{"formula": "α-cristobalite SiO2(101) with 4.9 single silanols per nm²", "case": "band of the Si-O stretch of O bonded to Hf and Si (mixed with the Hf-O stretch of O bonded to Hf and Si; one mode per cell) at the reacting site after the step O-H* + HfCp2Cl2 → O-Hf(C5H5)2Cl* + HCl, 1.6 nm² cell", "xc": "DFT (PBEsol)", "remark": "the product may have lower forms", "mean bond length ⟨r⟩ of the stretching bonds [Å]": 1.614}
{"formula": "hexagonal Os", "sg": "#194", "case": "substitutional sodium atom", "xc": "optB86b-vdW on r2SCAN geometries", "remark": "not checked against measurements", "dissolution energy of Na, referenced to bulk Na [eV]": 3.57}
{"formula": "bare, unpassivated (100) MgO", "case": "surface Mg atom (bonded to 5 O, and to O of the adsorbate; 0.1 Å above the adsorbate-free surface's top heavy atom) beside intact adsorbed AlMe2(OiPr), coverage 0.71 per nm²", "xc": "r2SCAN ΔSCF on r2SCAN+rVV10 geometries", "remark": "its lab check passed, but had no case like this", "ΔE_B(Mg 2p3/2) relative to the substrate line [eV]": 0.38, "Mg 2p3/2 core-level shift excluding final-state screening, relative to the same line of the substrate [eV]": 0.21, "final-state term of ΔE_B(Mg 2p3/2) relative to the substrate peak [eV]": 0.17}
{"formula": "O_N centre near the interface of Al2O3-capped GaN(0001)", "case": "0.9 Å into the GaN from interface 1, the Ga face, (0001), of GaN against Al2O3", "xc": "HISS", "remark": "one site in one model; the same calculation in HSE06 missed its lab check", "defect transition level (+1/-1) above E_V of GaN [eV]": 3.82}
{"formula": "monoclinic ZrO2", "sg": "P21/c", "case": "Ti on Zr's site next to interstitial O, in its lowest form at each charge", "xc": "HSE06 hybrid DFT", "remark": "the supercell may bias an open shell's anisotropy; not checked against measurements", "algebraically smallest eigenvalue of P_ij, the elastic dipole tensor, in the +1 charge state with E_F at the valence-band edge (positive if the crystal expands) [eV]": -8.4, "middle of the three eigenvalues of the elastic dipole P, charge state q = +1, Fermi level pinned at the VBM, P > 0 for expansion [eV]": 4.2, "most positive principal value of the elastic dipole tensor for charge state +1, Fermi level pinned at the VBM (positive for an expansive defect) [eV]": 6.5}
{"formula": "clean β-Ga2O3(010) surface", "case": "etch step *Ga + *OH + HCl(g) → *Ga-Cl + H2O(g) (HCl turning OH into H2O; once the site has reacted with 1 HCl), 1.37 nm² cell", "xc": "HSE06-D3(BJ)//r2SCAN+rVV10", "remark": "the surface is metastable, as it has a lower form", "calculated pre-reaction bandgap of the thin slab with surface states [eV]": 3.04, "highest occupied orbital energy of the initial slab on the absolute vacuum scale [eV]": -7.39, "lowest unoccupied orbital energy of the initial slab on the absolute vacuum scale [eV]": -4.35, "calculated electronic band gap of the thin slab in the transition structure, with surface states included [eV]": 3.06, "calculated gap between the highest occupied and lowest unoccupied levels of the thin slab, surface states included, after the step and loss of any gaseous product [eV]": 3.02, "slab HOMO energy vs. vacuum after reaction, with any gas-phase product removed [eV]": -7.54}
{"formula": "W", "sg": "#229", "case": "ordered substitutional alloy with Ga occupying 1/16 of the W sites, neutral W15Ga cell of symmetry Pm-3m, in tension along [100], other stresses relaxed", "xc": "r2SCAN meta-GGA", "strain energy at 1% tensile strain [meV atom⁻¹]": 1.9, "strain energy at 2.5% tensile strain [meV atom⁻¹]": 11.3, "strain energy at 5% tensile strain [meV atom⁻¹]": 42.2, "strain energy at 7.5% tensile strain [meV atom⁻¹]": 87.7, "strain energy at 10% tensile strain [meV atom⁻¹]": 141.6, "strain energy at 12.5% tensile strain [meV atom⁻¹]": 199.3}
{"formula": "trigonal Nb2N", "sg": "#162", "case": "yttrium diffusion by exchange with a vacancy, on Nb's site, paired with a vacancy of Nb, rich limits set by the pure elements or spontaneous vacancies, ignoring other compounds", "xc": "PBEsol on r2SCAN geometries", "remark": "the same calculation in r2SCAN missed its lab check; diffusion in real samples may be far faster", "diffusion activation energy at the equilibrium vacancy concentration under Nb-rich conditions [eV]": 6.47, "diffusion activation energy at the equilibrium vacancy concentration under N-rich conditions [eV]": 4.86}
{"formula": "a-InGaZnO4 obtained at a quenching rate of 3 K ps⁻¹", "case": "metal atom (of those within 4 Å) whose 1s level changes most at interstitial H (charge +1)", "xc": "LAK ΔSCF on r2SCAN geometries", "remark": "not checked against measurements; a learned potential made the glass; without the cell's charged background, about 0.2 eV higher per unit of positive charge; some sites include a lasting rearrangement of the glass", "average In 3d chemical shift for indium bonded to 5 O (9 sites, relative to the mean indium binding energy in the defect-free film) [eV]": 0.31, "average In 3d chemical shift for indium bonded to 6 O (9 sites, relative to the mean indium binding energy in the defect-free film) [eV]": 0.11}
{"formula": "an extra Na atom in amorphous Zr41Si11N48", "case": "relaxed from the largest voids, mean over sites", "xc": "RPBE on r2SCAN geometries", "remark": "the same calculation in r2SCAN missed its lab check; a learned potential made the glass; other atoms move most in some hops; single hops understate the barrier to diffusion", "smallest single-jump activation barrier [eV]": 1.38, "E_sol at the saddle point of the easiest hop, referenced to bulk Na [eV]": 1.92}
{"formula": "reaction Si2Cl6* → 2 SiCl3* on Si/Ti-terminated C54-TiSi2(131) (axes a < b < c)", "xc": "harmonic transition-state theory on RPBE//rev-vdW-DF2", "remark": "the path may rise further; only an estimate, as no saddle converged; the reactant is unbound in this method, so this means little", "log10 of the rate constant of the forward reaction in s⁻¹ at 200 °C": 4.7, "log10 of the rate constant of the forward reaction in s⁻¹ at 300 °C": 6.1, "log10 of the rate constant of the forward reaction in s⁻¹ at 400 °C": 7.1}
{"formula": "H-occupied O vacancy in amorphous In-Ge oxide with In:Ge = 5:1", "case": "mean over sites, Fermi level at the conduction band minimum, against ½O2 and ½H2", "xc": "HSE06 hybrid DFT", "remark": "a learned potential made the glass; not checked against measurements", "ΔE_f (charge +1) [eV]": 2.73}
{"formula": "antipolar o-ZrO2 (Pbca) with 12.5% Y cation substitution compensated by 3.12% vacancies on the O sublattice", "case": "clamped to the polar phase's (001) plane at +2% biaxial strain, in its own lowest orientation, one quasi-random Zr28Y4O62 cell", "xc": "DFT (PBEsol)", "remark": "not checked against measurements", "calculated band-gap energy (counting any defect levels) [eV]": 3.7}
{"formula": "first saddle point for H3O⁺ acid hydrolysis of the Si-N bond of Si(NH2)2(OH)-NHSiH3, a cluster model of silicon nitride, in water", "case": "1 further explicit water, etchant at 1 mol/L, associative path; at this point: Si-O forms", "xc": "ωB97M-V/SMD//B3LYP-D4", "WBI(Si–N_leaving)": 0.77, "net atomic charge of the silicon centre from intrinsic atomic orbitals [e]": 1.80, "net atomic charge of the leaving N from IAO population analysis [e]": -1.21, "Wiberg bond index (WBI) for the incipient Si–O bond": 0.18}
{"formula": "monoclinic HfO2", "sg": "P21/c", "case": "F on O's site next to Lu on Hf's site, in its lowest form at each charge", "xc": "DD-r2SCAN", "remark": "the supercell may bias an open shell's anisotropy; not checked against measurements", "biaxial strain coefficient of the formation energy ((001) plane, tensile strain positive) in charge state +1, Fermi energy at the valence-band maximum [meV/%]": -86, "strain derivative of the defect formation energy under uniaxial tension along [100], charge state +1, Fermi level at the VBM [meV/%]": -10}
{"formula": "CH2OH adsorbed on Ru(0001) precovered with 1.3 dmpd per nm²", "case": "1.59 nm² cell, dmpd: 2,4-dimethylpentadienyl", "xc": "r2SCAN+rVV10//rev-vdW-DF2", "remark": "the same calculation in rev-vdW-DF2 missed its lab check on clean surfaces", "formation energy E_f with respect to gaseous CH4, H2O and H2 [eV]": 0.95}